| Formula | Case | Functional | Remark | Q_Bader of Ir (ground state) [e] | q_Bader(Ir) with the core hole (hole charge included) [e] |
|---|---|---|---|---|---|
| Ir(111) surface with a 1/4 ML (2×2) oxygen overlayer in fcc hollow sites | surface Ir atom (bonded to 9 Ir, and to O of the adsorbate; 1.2 Å below the adsorbate-free surface's top heavy atom) beside reacted HCHO (split into CHO (on Ir and O) and H (on Ir)), adsorbed at a surface density of 0.98 × 10¹⁴ per cm² | r2SCAN on r2SCAN+rVV10 geometries | other products may be lower | 0.20 | 0.03 |